Crystal	Symmetry	System	Functional	Remark	Result
InP	F-43m	ordered alloy with C on 1 of 8 In sites, neutral In7CP8 cell of symmetry F-43m, in shear on (111) along [11-2], other stresses relaxed	DFT-r2SCAN	not checked against measurements; the pure host may fail in another way; earlier instabilities weren't tested	Δτ_ideal/τ_ideal(pure host) -42.2 %
monoclinic zirconium dioxide	-	Re at the Zr position, spin magnetic moments of 1 and 2 μB in charge states +2 and +1, respectively	DD-r2SCAN	such values missed their lab check	lattice relaxation energy in charge state +2, starting from the relaxed structure of charge state +1 0.98 eV; HR factor, q = +2, starting at the q = +1 geometry 20; 1D effective phonon energy ħΩ, charge +2, +2/+1 CCD 43 meV; lattice relaxation energy in charge state +1, starting from the relaxed structure of charge state +2 1.05 eV; HR factor, q = +1, starting at the q = +2 geometry 22; 1D effective phonon energy ħΩ, charge +1, +2/+1 CCD 42 meV
molybdenum	Im3̄m	cleavage through a sheet of S on Mo sites in the (110) plane, S at the cleaved surface after relaxation, S areal density 3.56 nm⁻², i.e. 1 per 4 in-plane primitive cells, uncharged cell, interlayer spacing 2.23 Å at the cut	DFT-r2SCAN	-	WF (of the face with S) 4.77 eV
amorphous InGaZnO₄ with a low mass density of 5.24 g cm⁻³	-	O atom (bonded to 2 Ga and 1 Zn; 2.84 Å from the defect) at interstitial H (charge -1; as a hydroxyl; nearest metals Zn at 2.6 Å, In at 2.7 Å, In at 2.7 Å, Ga at 3.0 Å and Ga at 3.3 Å)	HSE06 on r2SCAN geometries	such values missed their lab check; a learned potential made the glass; metals trap two of the electrons, and in HSE06 such forms are almost never as stable as charge +1; includes a lasting rearrangement of the glass	¹⁷O quadrupole coupling C_Q (eQV_zz/h) 5.44 MHz
the reaction N2H4* + O* → NH2NH* + OH* on Mo/N-terminated β-Mo2N(001)	-	-	r2SCAN+rVV10//rev-vdW-DF2	not checked against measurements	Δ_rE for separately adsorbed species -0.37 eV
amorphous Ta2O5 with 4.7 OH per nm²	-	reaction C6H6N* + H2 → aniline + H* at a full inhibitor layer of aniline (bound by aniline + OH* → C6H6N* + H2O; 3.9 per nm²), 1.27 nm² cell, gas at 10 Pa	transition-state theory on HSE06-D3(BJ)//r2SCAN+rVV10	r2SCAN+rVV10 missed its lab check on layers' densities and losses; one patch of a glass that a learned potential made; the loss may only thin the layer; the slab has a lower form	log10 of the net rate per site in s⁻¹ at 150 °C, for this reaction in the absence of competing ones -12.8; log10 of the net rate per site in s⁻¹ at 250 °C, for this reaction in the absence of competing ones -9.9; log10 of the net rate per site in s⁻¹ at 350 °C, for this reaction in the absence of competing ones -7.9; log10 of the net rate per site in s⁻¹ at 450 °C, for this reaction in the absence of competing ones -6.4
(110) ZnF₂ surface	-	reaction Zn(OCH3)* + F* + CH3OH(g) → Zn(OCH3)2* + HF(g) at a top Zn atom (originally bonded to 5 F), simulation cell with a 1.65 nm² cross-section parallel to the surface	ωB97M-V//r2SCAN+rVV10	not checked against measurements	reaction energy of ligand uptake 0.13 eV
bare Ru(0001)	-	reaction RuCpEt(CO)2 → C9H9O2Ru* + H* (by C-H scission; RuCpEt(CO)2 = dicarbonyl(cyclopentadienyl)(ethyl)ruthenium) at a full inhibitor layer of acetylacetone (enol) (bound by Hacac → C5H7O2* + ½ H2; 2.5 per nm²), 1.57 nm² cell, gas at 10 Pa	transition-state theory on optB88-vdW//r2SCAN+rVV10	not checked against measurements; assumes that the H is carried off; the inhibitors move aside, over an unknown barrier; with estimated vibrations	log10 of the net rate per site in s⁻¹ at 150 °C, for this reaction in the absence of competing ones -5.6; log10 of the net rate per site in s⁻¹ at 250 °C, for this reaction in the absence of competing ones -5.1; log10 of the net rate per site in s⁻¹ at 350 °C, for this reaction in the absence of competing ones -4.7
Cu3Al	Pmmn	0.2 at.% excess Al, with the a axis shorter than b	PBEsol + transition-state theory with r2SCAN vibrations	the same calculation in r2SCAN missed its lab check on diffusion in compounds; leaves out a mechanism that could be faster; a lower path may exist	E_a(D_f.u., ∥ a, 300 °C) for net transport of whole formula units, non-tracer 1.76 eV; base-10 logarithm of the formula-unit diffusion coefficient for net, non-tracer transport parallel to a, in cm²/s, at 100 °C -27.5; base-10 logarithm of the formula-unit diffusion coefficient for net, non-tracer transport parallel to a, in cm²/s, at 300 °C -19.2; base-10 logarithm of the formula-unit diffusion coefficient for net, non-tracer transport parallel to a, in cm²/s, at 400 °C -16.9
aqueous Si-O bond breaking by two HF etchant molecules in the Si(CH₃)₃-OSiH₃ cluster model of low-k carbon-doped oxide	-	1 M pre-complexed etchant, +3 explicit H2O, direct reaction, no adduct formed	LC-ωPBE-D3(BJ)/SMD//B3LYP-D4	this method missed its lab check; the change with temperature is unreliable	log10(k_Eyring/s⁻¹) per bond at 80 °C with 1 mol/L pre-associated etchant -2.3
gaseous Ir(NO)	-	name: nitrosyliridium	B2GP-PLYP-D3(BJ)//ωB97X-D3(BJ)	not checked against measurements	EA_v 1.24 eV; EA_ad 1.26 eV; vertical detachment energy of the anion 1.48 eV
clean α-Al₂O₃(0001)	-	surface Al atom (bonded to H and 3 O; 0.6 Å above the adsorbate-free surface's top heavy atom; one of 2 alike) beside reacted SiH2 (split into Si (on O) and 2 × H (on Al)), θ = 0.73 nm⁻²	r2SCAN on r2SCAN+rVV10 geometries	other products may be lower	ground-state Bader charge of Al 2.41 e; final-state partial charge on Al from Bader analysis, including the charge of the core hole 2.72 e